Computed values

tetragonal Ta-Rh compound TaRh (101) surface [P4/mmm], 13.7 Å film; GGA-PBEsol; γ_surf: 2.6 J m⁻²
orthorhombic Y₃PSb₂ [Fmmm]; r²SCAN; B_0: 70 GPa